| Compound | Symmetry | Case | Method | Remark | Result |
|---|---|---|---|---|---|
| Be2SSe | I-42d | at 8 GPa | r²SCAN | - | change in volume -7.532 % |
| CaLa2GeN | P4/mmm | - | HISS | without LO-TO splitting | highest zone-center phonon 355 cm⁻¹ |
| lead metatantalate | P4/mmm | +1.5% uniaxial strain along [001] | GGA-PBEsol | without LO-TO splitting | highest zone-center phonon 835 cm⁻¹ |
| Pb2HfZrO6 | Imm2 | - | PBEsol+U | - | hole mass (harmonic mean over directions) 1.267 m_e |